1. Nb-Ru-Ni-Al compound NbRuNiAl (#119), P = 2 GPa: r²SCAN (remark: without LO-TO splitting) ω<sub>max</sub>(Γ) 345 cm⁻¹
2. ScBiO3 (Cc), +3% biaxial strain in the (100) plane, other dimensions held: r²SCAN (remark: without LO-TO splitting) ω<sub>max</sub>(Γ) 623 cm⁻¹